V<sub>4</sub>AlSe<sub>8</sub> (No. 216), neutral Al self-interstitial (Al<sub>i</sub>), 26-atom cell by PBEsol+DMFT -> maximum PM-phase persistent d-shell moment 2.575 μ_B, max. d-shell μ<sub>inst</sub> 2.849 μ_B